Within r²SCAN, rhombohedral Li₃Ni₃VO₈ (R3̄m) is found to have a computed Eg sampled on the k-grid (possibly larger than the full-zone gap, set to 0 when less than 0.1 eV) of 0.00 eV.
monoclinic PtNi₃Ge₄ (Pm) (ε_biax = +2.25% in the (100) plane) was studied in GGA-PBEsol (remark: doubtful), where its strain energy equals 7.982 meV/atom.
delta′-niobium nitride (P6₃/mmc) was studied in GGA-PBE, where its ΔEf equals -1.1 eV/atom. Experimentally, NbN (phase not stated) has a formation enthalpy of -235.9 kJ/mol (298 K).
Within GGA-PBE, rhombohedral YAgOSe (R3m) (P = 8 GPa) is found to have a mean atomic volume of 17 A^3/atom.
monoclinic Pd₃Ni₅ (Pm) (+2.4% (001) biaxial strain, out-of-plane dimension fixed) was studied in AM05, where its N(E) within ~0.2 eV of EF equals 2.068 states/eV per atom, its spin polarisation near the Fermi level equals -81.05 % and its maximum local spin moment equals 0.773 μB.
Within r²SCAN, rocksalt silver bromide (Fm3̄m) (P21/m before relaxation) is found to have a K0 of 45 GPa. In the lab, it shows a bulk modulus of 40.5 GPa (rock salt, single crystal, 300 K, adiabatic, from single-crystal elastic constants, ultrasonic pulse).
Mn2PI (Cm) was studied in r²SCAN (remark: doubtful), where its harmonic mean of the directional hole effective masses equals 0.513 m₀.
Within r²SCAN, rhombohedral Hf₃Nb₂CN₄ (R3̄m) is found to have a N(E) within ~0.2 eV of EF of 0.331 states/eV per atom.